When an O vacancy near the a-Al₂O₃/c-In₂O₃(001) (bixbyite) interface (4.1 Å into the amorphous Al2O3 from interface 2, at a site bonded to 3 Al) is calculated with HISS (remark: one site in one model; one charge is only metastable; the same calculation in HSE06 missed its lab check), the EV-referenced ε(+1/0) of bixbyite In₂O₃ is 4.55 eV.